Calculated properties

- BN, B primary knock-on atom (PKA), hexagonal BN structure, bonded to 3 N, 192-atom cell at 0 K, at r2SCAN+rVV10's lattice, kicked about 3° off [10-10], 59° from pointing at a bonded neighbour, on a line that passes 0.1 Å from the N atom 2.9 Å ahead: r²SCAN molecular dynamics (remark: not checked against measurements) threshold displacement energy (for any lasting damage) 64.5 eV, threshold displacement energy (for a Frenkel pair, not necessarily of the struck atom) 64.5 eV
- Al<sub>2</sub>O<sub>3</sub> (aluminum oxide), Al primary knock-on atom (PKA), corundum structure, bonded to 6 O, 190-atom cell at 0 K, kicked about 3° off [000-1], 61° from pointing at a bonded neighbour, on a line that passes 0.2 Å from the Al atom 3.8 Å ahead: r²SCAN molecular dynamics (remark: this method missed its lab check in oxides) threshold displacement energy (for any lasting damage) 15.0 eV
- SiO<sub>2</sub>, Si primary knock-on atom (PKA), α-quartz structure, bonded to 4 O, 180-atom cell at 0 K, kicked along [0.27 -1 0.73 -0.64], 49° from pointing at a bonded neighbour, on a line that passes 1.2 Å from the O atom 3.3 Å ahead: r²SCAN molecular dynamics (remark: this method missed its lab check in oxides; may depend on what counts as a vacant site) threshold displacement energy (for a Frenkel pair, not necessarily of the struck atom) 53.8 eV
- ordered In<sub>0.5</sub>Ga<sub>0.5</sub>As, In primary knock-on atom (PKA), CuAu-ordered zinc blende structure, bonded to 4 As, 144-atom cell at 0 K, kicked about 3° off [111], 2° from pointing at a bonded neighbour, on a line that passes 0.1 Å from the As atom 2.6 Å ahead: r²SCAN molecular dynamics (remark: not checked against measurements) threshold displacement energy (for any lasting damage) 10.4 eV, threshold displacement energy (for a Frenkel pair, not necessarily of the struck atom) 10.4 eV
- AlAs (aluminum arsenide) (space group F-43m, no. 216), As primary knock-on atom (PKA), bonded to 4 Al, 144-atom cell at 0 K, kicked about 3° off [100], 52° from pointing at a bonded neighbour, on a line that passes 1.9 Å from the Al atom 4.3 Å ahead: r²SCAN molecular dynamics (remark: not checked against measurements) threshold displacement energy (for any lasting damage) 12.5 eV
- AlSb (aluminum antimonide) (space group F-43m, no. 216), Al primary knock-on atom (PKA), bonded to 4 Sb, 144-atom cell at 0 K, kicked about 3° off [111], 3° from pointing at a bonded neighbour, on a line that passes 0.1 Å from the Sb atom 2.7 Å ahead: r²SCAN molecular dynamics (remark: not checked against measurements) threshold displacement energy (for any lasting damage) 12.5 eV, threshold displacement energy (for a Frenkel pair, not necessarily of the struck atom) 12.5 eV